When Pb substituting for Tl (6-fold site) in Tl2MoO4 [C2] (1 in 8) is calculated with r²SCAN+rVV10, the calculated widest DOS gap near the Fermi level E<sub>F</sub> is 2.571 eV and the calculated gap between the highest occupied and lowest unoccupied levels is 0.244 eV.